Calculated properties

Formula  Space group  System  Method  Remark  Result
beta-Ga2O3  C2/m  C on O's site next to interstitial H, charge 0, spin 1/2, on the O site with 3 Ga at a mean 1.91 Å, about Cs symmetry, nucleus: H with 1 C at 1.08 Å, part of the defect, 1.08 Å from the atom with the most spin  PBEsol on HSE06 geometries  this charge is never the stable one  ¹H isotropic hyperfine coupling constant -32.7 MHz; T(¹H) (A∥ = A_iso + 2T) -13.7 MHz; spin-up minus spin-down electron count in the atom's Voronoi cell 0.045 electrons
amorphous Al2SiO5  -  one Ar atom  transition-state theory on r2SCAN on r2SCAN+rVV10 geometries  not checked against measurements; a learned potential made the glass; uncertain by an order of magnitude or more; a real film may be far more permeable  base-10 logarithm of the dilute-gas permeability P in mol/(m s Pa) at 25 °C, median across 5 cells -68.6; base-10 logarithm of the dilute-gas permeability P in mol/(m s Pa) at 200 °C, median across 5 cells -48.6; base-10 logarithm of the dilute-gas permeability P in mol/(m s Pa) at 400 °C, median across 5 cells -38.4; base-10 logarithm of the dilute-gas permeability P in mol/(m s Pa) at 900 °C, median across 5 cells -28.1
cubic RuAl (ruthenium monoaluminide)  Pm-3m  F randomly substituted for Ru, 2.8 per 100 lattice sites, or 6% of the Ru sites, atoms at rest, averaged over directions  LDA + Kubo-Greenwood on PBEsol geometries  not checked against measurements; many defects may have changed form on relaxing  residual resistivity ρ0 30.8 μΩ cm; residual resistivity per unit defect concentration 11 μΩ cm per % of sites
model SiOCH: methylated a-SiO2, 2.8 Si-CH3 nm⁻², 1.4 OH nm⁻²  -  reaction PH3 → PH2* + H* (with the H going to the surface's O, opening one of the surface's Si-O bonds), 1.45 nm² cell  r2SCAN+rVV10  not checked against measurements; one patch of a glass that a learned potential made; the slab may have a lower form  reaction energy with the products still adsorbed, referenced to the separated reactants 1.39 eV
AlN(0001) with three OH and one H2O per four outermost Al atoms, one on each  -  surface O atom (bonded to H and Al; accepting an H bond from O, donating an H bond to Cl; 0.1 Å below the adsorbate-free surface's top heavy atom) beside reacted HfCl4 (split into Cl3Hf (on O) and Cl (with no bond to the surface)), coverage 1.00 per nm²  PBEsol ΔSCF on r2SCAN+rVV10 geometries  its lab check passed, but had no case like this; the slab has an unscreened polarization field; the surface is metastable, as it has a lower form; the slab's own field lowers the top's lines by roughly 0.55 eV against the substrate's; other products may be lower  O 1s BE (vs. E_vac of the adsorbate-free surface, one-point calibration to experiment) 535.88 eV
gas-phase dissociative electron attachment e⁻ + InH2(NEtMe) → InH(NEtMe)⁻ + H  -  -  PBE0-D3(BJ)//ωB97X-D3(BJ)  not checked against measurements  0 K thermochemical threshold energy 1.32 eV
TiN(111), with a full layer of NH in the places of the next N  -  reaction N-TiCl3* + NH3 → N-TiCl2(NH2)* + HCl (co-reactant's ligand exchange; following N-H* + TiCl4 → N-TiCl3* + HCl; the grafted Ti is bonded to one N and two NH of the surface), 0.93 nm² cell  r2SCAN+rVV10  -  new Ti-N bond length in the product 1.89 Å; new H-N bond length in the product 1.02 Å
the aqueous cleavage of the Si-N bond of Si(NHSiH3)3-NH2 (a cluster model of silicon nitride) by OH⁻  -  3 further explicit waters, etchant at 1 mol/L, associative path  PBE0-D3(BJ)/SMD//B3LYP-D4  this method missed its lab check; the change with temperature is unreliable; ωB97M-V's Si-N barriers are far below those from measured etch rates  lg(k/s⁻¹) per bond from Eyring theory at 80 °C and c(etchant) = 1 mol/L 2.7